crystal	space group	case	method	remark	result
SnSb2Te4	-	sheet	rev-vdW-DF2	-	theoretical smallest direct gap 0.759 eV
Co2NiSiGe	P3m1, trigonal	+4.5% shear, axes [11-20] and [0001]	DFT (PBEsol)	-	mean distance to the nearest neighbour 2.316 Å; shortest distance from Co to its first shell of neighbours 2.184 Å; longest distance from Co to its first shell of neighbours 2.559 Å
Al3B5N8	Pmm2, orthorhombic	at p = 8 GPa	rev-vdW-DF2	-	longest distance from B to its first shell of neighbours 1.628 Å; change in volume -13.12 %
Al2SbP	R-3m, rhombohedral	-	MACE-MPA-0 (machine-learned potential)	-	energy of formation -0.1 eV per atom
WMoN2	Imm2	-	LAK	-	density of states within about 0.4 eV of the Fermi level 0.532 states/eV per atom
AlGaN2 (aluminum gallium nitride)	P3m1, trigonal	-	HSE06@PBE	-	theoretical band gap 4.2 eV
VSnS4	P3m1	-	rVV10	-	theoretical band gap 0.0 eV
beta-ThSi2	-	-	r2SCAN+SOC	-	density of states within about 0.2 eV of the Fermi level 0.459 states/eV per atom; mean Fermi velocity 6.501 10⁵ m/s; energy relative to the I41/amd structure -12.19 meV/atom
MgZn2O3 (magnesium zinc oxide)	P3m1, trigonal	under biaxial strain of +1.5% in the (10-10) plane	PET-OMat-S+D3(BJ) (machine-learned potential)	-	energy relative to the unstrained cell 3.042 meV/atom; mean in-plane stress, positive in tension 2.709 GPa
Al3Ga3N5P	Cm, monoclinic	-	PET-OMAD-S (machine-learned potential)	-	volume 12 Å³ per atom
HfZrNb2Se8 (hafnium zirconium niobium selenide)	P2/m, monoclinic	-	MACE-MPA-0 (machine-learned potential)	without LO-TO splitting	top optical phonon 204 cm⁻¹
SnSiO4	Cmmm, orthorhombic	lattice parameters set to TiSiO4 values	PBE+U	-	theoretical band gap 2.8 eV